DFT results

r2SCAN ΔSCF on r2SCAN+rVV10 geometries run on a-SiO2 (4.1 OH/nm²), N atom (in C8H25MoN4; bonded to H, 2 C and Mo) of reacted Mo(NMe2)4 (turned into C8H25MoN4 (with H from the slab, on O)), at a coverage of 0.69/nm² (remark: not checked against measurements; one small patch, and a learned potential made the glass; the surface is metastable, as it has a lower form; other products may be lower) finished: core-level N 1s binding-energy shift (relative to N bonded to 2 C and Mo in gaseous Mo(NMe2)4) = 1.84 eV, initial-state part of the N 1s shift (relative to N bonded to 2 C and Mo in gaseous Mo(NMe2)4) = 1.69 eV, final-state (screening) part of the N 1s shift (relative to N bonded to 2 C and Mo in gaseous Mo(NMe2)4) = 0.15 eV